[DFT (PBEsol)] La2PdNiGa4 (space group Amm2, No. 38), -0.5% uniaxial strain along [010]: near-Fermi-level density of states (DOS, window half-width ≈ 0.2 eV) = 0.665 states/eV per atom, energy difference ΔE with respect to the unstrained lattice = 0.210 meV/atom, uniaxial stress (tension positive) = -0.656 GPa
[DFT (PBEsol)] Sr2ZrNbO6 (space group P4/mmm, No. 123): near-Fermi-level density of states (DOS, window half-width ≈ 0.2 eV) = 0.225 states/eV per atom
[DFT (PBEsol)] NiCu4 (space group R-3m), +2.4% shear strain between [1-100] and [0001]: near-Fermi-level density of states (DOS, window half-width ≈ 0.2 eV) = 0.472 states/eV per atom, energy difference ΔE with respect to the unstrained lattice = 1.176 meV/atom
[SCAN] MgSnAs2 (space group R3m, No. 160), +3% uniaxial strain along [0001] (remark: doubtful): near-Fermi-level density of states (DOS, window half-width ≈ 0.2 eV) = 0.054 states/eV per atom
[DFT (PBEsol)] VSnSe3S, sheet: near-Fermi-level density of states (DOS, window half-width ≈ 0.2 eV) = 0.420 states/eV per atom, spin polarisation near the Fermi level = 24.49 %, largest on-site spin moment = 0.508 μB
[PBE+U] La2RuAlO6 (space group P4/mmm): near-Fermi-level density of states (DOS, window half-width ≈ 0.2 eV) = 0.357 states/eV per atom
[DFT (LDA)] TiVO4 (space group I-4m2), started as F222: near-Fermi-level density of states (DOS, window half-width ≈ 0.2 eV) = 0.534 states/eV per atom, spin polarisation near the Fermi level = 83.35 %, largest on-site spin moment = 0.788 μB
[PBE+SOC] Ti4AlC2Sn (space group P-6m2, No. 187): near-Fermi-level density of states (DOS, window half-width ≈ 0.2 eV) = 0.352 states/eV per atom
[SCAN] Ag3As (silver arsenide) (space group Pmm2, No. 25), -1% biaxial strain in the (001) plane: near-Fermi-level density of states (DOS, window half-width ≈ 0.2 eV) = 0.298 states/eV per atom, ⟨vF⟩ = 7.863 10⁵ m/s
[LAK] FePtNi2 (space group Pmma), -1.5% biaxial strain in the (100) plane: near-Fermi-level density of states (DOS, window half-width ≈ 0.2 eV) = 0.467 states/eV per atom, spin polarisation near the Fermi level = -51.61 %, largest on-site spin moment = 3.345 μB
[DFT (PBE)] NiCu (space group C2/m, No. 12): near-Fermi-level density of states (DOS, window half-width ≈ 0.2 eV) = 1.088 states/eV per atom, ⟨vF⟩ = 2.384 10⁵ m/s, spin polarisation near the Fermi level = -48.41 %, largest on-site spin moment = 0.256 μB
[LDA (VWN)] TaRu3 (space group Pm-3m, No. 221), +1% uniaxial strain along [110]: near-Fermi-level density of states (DOS, window half-width ≈ 0.2 eV) = 1.137 states/eV per atom, ⟨vF⟩ = 4.742 10⁵ m/s
[revPBE] Ti6BSnSi (space group P-6, No. 174): near-Fermi-level density of states (DOS, window half-width ≈ 0.2 eV) = 0.648 states/eV per atom
[rev-vdW-DF2] Ti4MoC5 (space group R-3m, No. 166), +1.5% uniaxial strain along [0001]: near-Fermi-level density of states (DOS, window half-width ≈ 0.2 eV) = 0.243 states/eV per atom
[SCAN] Zr4CN3 (space group Cmmm, No. 65), -2% uniaxial strain along [001]: near-Fermi-level density of states (DOS, window half-width ≈ 0.2 eV) = 0.266 states/eV per atom
[DFT (LDA)] SrAg2Si2 (space group I4/mmm, No. 139), at 1 GPa: near-Fermi-level density of states (DOS, window half-width ≈ 0.2 eV) = 0.280 states/eV per atom